When a Cl atom (bonded to Nb; Cl-Nb 2.26 Å) of intact adsorbed NbCl5 on H-covered Si(100)-p(2×1) with all dimers doubly occupied (one H per dimer Si) (adsorbed at a surface density of 0.85 × 10¹⁴ per cm²) is calculated with r2SCAN on r2SCAN+rVV10 geometries (remark: less sure, as electrons probably drifted into a level that the hole pulls down), the Bader charge of Cl with the core hole (hole charge included) is 0.12 e and the adsorbate's uptake of Bader electrons in response to core ionisation (overstates the charge transfer) is 0.21. When a Cl atom (in AlCl3HHfO2; bonded to Hf; accepting 2 H bonds from O) of the adsorbed product of the step Al-O-H* + HfCl4 → Al-O-HfCl3* + HCl (earlier: AlMe3 monomer binds at O-H and loses Me as CH4, then H2O replaces the grafted group's Me with OH, releasing CH4 (twice)) on hydroxylated α-cristobalite SiO<sub>2</sub>(101) (single silanols, 4.9 OH/nm²) (adsorbed at a surface density of 0.61 × 10¹⁴ per cm²) is calculated with r2SCAN on r2SCAN+rVV10 geometries (remark: the product may have lower forms), the net Bader charge of the chlorine atom in the ground state is -0.69 e, the Bader charge of Cl with the core hole (hole charge included) is 0.05 e and the adsorbate's uptake of Bader electrons in response to core ionisation (overstates the charge transfer) is 0.13. We ran r2SCAN on r2SCAN+rVV10 geometries on a Cl atom (bonded to Al, and to Ru of the surface) of intact adsorbed AlMe2Cl on Ru(0001)-p(2×2)-O (θ = 1/4, hcp sites) (adsorbed at a surface density of 0.99 × 10¹⁴ per cm²) and found that its net Bader charge of the chlorine atom in the ground state is -0.68 e, its Bader charge of Cl with the core hole (hole charge included) is -0.07 e and its adsorbate's uptake of Bader electrons in response to core ionisation (overstates the charge transfer) is 0.38. When the Cl–O complex (Cl<sub>O</sub>–O<sub>i</sub>) in corundum (aluminum(III) oxide) (charge -1, atom: Cl with 4 Al at 2.12 to 2.44 Å and 6 O at 2.56 to 2.72 Å, part of the defect) is calculated with r2SCAN meta-GGA, the net Bader charge on Cl in the ground state is -0.90 e. We ran r2SCAN on r2SCAN+rVV10 geometries on a Cl atom (in Cl3Hf; bonded to Hf) of the adsorbed product of the step HfCl4 → HfCl3* + Cl* on pristine Mo(110) (adsorbed at a surface density of 0.89 × 10¹⁴ per cm²) (remark: the product may have lower forms) and found that its net Bader charge of the chlorine atom in the ground state is -0.64 e. When a Cl atom (bonded to Ta; Cl-Ta 2.32 Å; one of 2 alike) of intact adsorbed TaCl5 on (-111)-oriented monoclinic HfO<sub>2</sub> after surface hydroxylation (2.3 × 10¹⁴ terminal and 2.3 × 10¹⁴ bridging OH groups/cm²) (adsorbed at a surface density of 0.76 × 10¹⁴ per cm²) is calculated with r2SCAN on r2SCAN+rVV10 geometries (remark: a bond of the surface opens), the net Bader charge of the chlorine atom in the ground state is -0.53 e, the Bader charge of Cl with the core hole (hole charge included) is 0.09 e, the adsorbate's uptake of Bader electrons in response to core ionisation (overstates the charge transfer) is 0.18 and the peak-to-peak variation of the initial-state chlorine 2p3/2 shift among like atoms is 0.25 eV.